According to PET-MAD-S 1.6 (machine-learned potential), ScMoN$_3$ (Ama2, no. 40) has a formation enthalpy of -1.05 eV per atom.

According to r2SCAN+SOC, ordered Ba$_{0.25}$Sr$_{0.75}$AgSb (C2/m, no. 12) (remark: doubtful: it includes the strain energy of another functional's geometry) has a formation enthalpy of -0.89 eV per atom.

According to optPBE-vdW, Mg4STe3 (R3m) has a formation enthalpy of -1.06 eV per atom.

According to PET-OMat-S (machine-learned potential), IrGe2 (Fm-3m) has a formation enthalpy of -0.26 eV per atom.